[HISS] monoclinic HfO2 (P21/c), Cd on Hf's site, net spin 2 μB at charge +2 and 1 μB at charge +1 (remark: the same atoms are lower as another defect; such values missed their lab check): emission FWHM at 0 K for electron capture in charge state +2 = 0.53 eV